Simulation summary

Task: estimate the PET-OMat-S (machine-learned potential) result for Zr2NiGeSi (C2/m, No. 12).
Answer: incompressibility 146 GPa

Task: estimate the GGA-PBEsol result for ZrCuSn (P63mc, No. 186).
Answer: incompressibility 119 GPa

Task: estimate the r²SCAN result for MgLi2SiSe2S2 (C2, No. 5).
Answer: incompressibility 42 GPa

Q: What does PET-MAD-S 1.6 (machine-learned potential) give for Li2BaSiTe4 (I-42m, No. 121)?
A: The incompressibility is 28 GPa.

Q: What does MACE-MPA-0+D3(BJ) (machine-learned potential) give for InAl4P2As3 (Imm2, No. 44)?
A: The incompressibility is 87 GPa.

Task: estimate the GGA-PBEsol result for Fe5Co4Pd (P4/m).
Answer: incompressibility 204 GPa

Task: estimate the MACE-MPA-0 (machine-learned potential) result for Pd6AgAl2 (Fmmm, No. 69).
Answer: incompressibility 143 GPa

Task: estimate the rVV10 result for CuZnBi (Cmcm, No. 63).
Answer: incompressibility 46 GPa

Task: estimate the r²SCAN result for Ni2In3Sn (Pn-3m).
Answer: incompressibility 94 GPa

Task: estimate the GGA-PBEsol result for Co2AuCu3Sn6 (P312).
Answer: incompressibility 108 GPa

Task: estimate the GGA-PBEsol result for CoPt (P-3m1, No. 164).
Answer: incompressibility 258 GPa

Q: What does PET-MAD-S 1.6 (machine-learned potential) give for Mg6AuGa (I4/mmm, No. 139)?
A: The incompressibility is 43 GPa.

Q: What does GGA-PBEsol give for Nb2VW9 (Immm, No. 71)?
A: The incompressibility is 289 GPa.

Task: estimate the GGA-PBEsol result for AuAsO3 (C2/m, No. 12).
Answer: incompressibility 110 GPa

Q: What does SevenNet-0 (machine-learned potential) give for LaY2Ni4Zn2 (C2/m)?
A: The incompressibility is 85 GPa.

Q: What does HSE give for NbIr2Cu (I4/mmm)?
A: The incompressibility is 278 GPa.